Ag$_{8}$Cu in P-1
functional: vdW-DF3-opt1
mean density of states in a window of roughly ±0.2 eV centred on E$_{F}$: 0.255 states/eV per atom

Ca4IrZn in C2/c, (001) surface, 11.0 Å film
functional: HSE
mean density of states in a window of roughly ±0.2 eV centred on E$_{F}$: 0.514 states/eV per atom

Rh$_{8}$Cu in I4/mmm
functional: GGA-PBEsol
mean density of states in a window of roughly ±0.2 eV centred on E$_{F}$: 1.639 states/eV per atom
isotropic shear modulus μ (Hill approximation): 136.3 GPa
Young's modulus (Voigt–Reuss–Hill average): 351.1 GPa
elastic stiffness constant C$_{11}$: 475.9 GPa
elastic stiffness constant C$_{12}$: 145.2 GPa
elastic stiffness constant C$_{13}$: 205.6 GPa

gamma-CuTi-type TiAg(1 0 1), 5.4 Å film
functional: GGA-PBEsol
remark: doubtful
mean density of states in a window of roughly ±0.2 eV centred on E$_{F}$: 1.092 states/eV per atom

ZrRhAg2 in I4/mmm, (100) surface, 3.8 Å film
functional: SG4
mean density of states in a window of roughly ±0.2 eV centred on E$_{F}$: 0.842 states/eV per atom

Hf$_{2}$TiNi$_{2}$(0 0 1) in Immm, 12.6 Å film
functional: vdW-DF3-opt2
mean density of states in a window of roughly ±0.2 eV centred on E$_{F}$: 1.288 states/eV per atom

Ca3Pd4Sn2 in C2/m
functional: vdW-DF2
remark: doubtful
mean density of states in a window of roughly ±0.2 eV centred on E$_{F}$: 0.460 states/eV per atom

Fe$_{2}$NiGa(1 0 0) in I4/mmm, 6.9 Å film
functional: r²SCAN
mean density of states in a window of roughly ±0.2 eV centred on E$_{F}$: 0.754 states/eV per atom
spin polarization near the Fermi level: -54.36 %
largest atomic spin magnetic moment: 2.954 μ_B

TbIr2B2 in No. 70
functional: HSE
mean density of states in a window of roughly ±0.2 eV centred on E$_{F}$: 0.341 states/eV per atom
spin polarization near the Fermi level: 18.74 %
largest atomic spin magnetic moment: 6.087 μ_B

Y$_{3}$AgAl$_{3}$Ge$_{2}$ in P-62m
functional: BLYP
mean density of states in a window of roughly ±0.2 eV centred on E$_{F}$: 0.462 states/eV per atom

CoPtNi2 in I4/mmm, (100) surface, 3.6 Å film
functional: optB88-vdW
mean density of states in a window of roughly ±0.2 eV centred on E$_{F}$: 1.532 states/eV per atom
spin polarization near the Fermi level: -68.68 %
largest atomic spin magnetic moment: 1.959 μ_B

Mg$_{2}$YAg(1 1 0) in F-43m, 12.4 Å film
functional: r²SCAN+D3(BJ)+SOC
mean density of states in a window of roughly ±0.2 eV centred on E$_{F}$: 0.710 states/eV per atom

AuAgIn$_{4}$(1 0 1) in P4/mmm, 11.3 Å film
functional: GGA-PBEsol
mean density of states in a window of roughly ±0.2 eV centred on E$_{F}$: 0.475 states/eV per atom

SrMg$_{2}$Zn$_{2}$ in I4/mmm
functional: HSE
mean density of states in a window of roughly ±0.2 eV centred on E$_{F}$: 0.519 states/eV per atom

Zr4AlC2Sb in P-6m2, (11-20) surface, 8.3 Å film
functional: SOGGA
mean density of states in a window of roughly ±0.2 eV centred on E$_{F}$: 0.520 states/eV per atom

NbW$_{4}$Mo$_{5}$(1 1 0) in P4/mmm, 8.9 Å film
functional: r²SCAN+SOC
mean density of states in a window of roughly ±0.2 eV centred on E$_{F}$: 0.695 states/eV per atom

MnFe$_{6}$Al$_{5}$(0 1 0) in Cmmm, 6.0 Å film
functional: HSE
mean density of states in a window of roughly ±0.2 eV centred on E$_{F}$: 0.224 states/eV per atom
spin polarization near the Fermi level: 28.62 %
largest atomic spin magnetic moment: 3.244 μ_B

Nb3Si2 in P4/mbm
functional: DFT-LDA
mean density of states in a window of roughly ±0.2 eV centred on E$_{F}$: 0.673 states/eV per atom

CuAl2-type Ta$_{2}$Ni(1 0 0) in I4/mcm, 12.3 Å film
functional: r²SCAN
mean density of states in a window of roughly ±0.2 eV centred on E$_{F}$: 0.985 states/eV per atom

LaNiCu$_{2}$ in P-1
functional: HSE12s
mean density of states in a window of roughly ±0.2 eV centred on E$_{F}$: 0.399 states/eV per atom

BiIn$_{3}$Te$_{6}$ in P2$_{1}$/m, ultrathin sheet, 2 layers
functional: DFT-LDA
mean density of states in a window of roughly ±0.2 eV centred on E$_{F}$: 0.130 states/eV per atom

PtNi$_{3}$Al$_{6}$(11-20) in P3m1, 4.1 Å film
functional: SG4
mean density of states in a window of roughly ±0.2 eV centred on E$_{F}$: 0.753 states/eV per atom

Y2PdAs2 in P63mc, (10-10) surface, 14.7 Å film
functional: HSE
mean density of states in a window of roughly ±0.2 eV centred on E$_{F}$: 0.151 states/eV per atom

hexagonal close-packed aluminium(10-11), 15.3 Å film
functional: rev-vdW-DF2
mean density of states in a window of roughly ±0.2 eV centred on E$_{F}$: 0.402 states/eV per atom

ScMnGe(0 0 1) in P4/nmm, 13.4 Å film
functional: r²SCAN
mean density of states in a window of roughly ±0.2 eV centred on E$_{F}$: 0.360 states/eV per atom
spin polarization near the Fermi level: -57.00 %
largest atomic spin magnetic moment: 3.905 μ_B

MgSc$_{4}$C$_{2}$S(11-20) in P-6m2, 5.0 Å film
functional: r²SCAN
mean density of states in a window of roughly ±0.2 eV centred on E$_{F}$: 0.598 states/eV per atom

LaIrAl3 in I4mm
functional: MGGAC
mean density of states in a window of roughly ±0.2 eV centred on E$_{F}$: 0.561 states/eV per atom

CaLaCo$_{4}$Ge$_{4}$(1 0 1) in P4/mmm, 3.7 Å film
functional: HSE
remark: doubtful
mean density of states in a window of roughly ±0.2 eV centred on E$_{F}$: 0.277 states/eV per atom

GeSiCSn in Pmm2
functional: MS1
mean density of states in a window of roughly ±0.2 eV centred on E$_{F}$: 0.158 states/eV per atom

Fe$_{3}$Si$_{4}$(0 1 0) in C2/m, 9.0 Å film
functional: DFT-LDA
mean density of states in a window of roughly ±0.2 eV centred on E$_{F}$: 1.057 states/eV per atom
spin polarization near the Fermi level: -25.77 %
largest atomic spin magnetic moment: 1.670 μ_B

Y$_{3}$Pt$_{2}$AuZn$_{3}$ in P-62m
functional: r²SCAN
mean density of states in a window of roughly ±0.2 eV centred on E$_{F}$: 0.646 states/eV per atom

Mo2GeSi3 in P4mm
functional: HSE
mean density of states in a window of roughly ±0.2 eV centred on E$_{F}$: 0.049 states/eV per atom